trirutile-type Li$_2$GeF$_6$ was studied in DD-r2SCANH with spin-orbit coupling, where its bandgap difference (lowest direct − fundamental, DD-r2SCANH) equals 0.00 eV.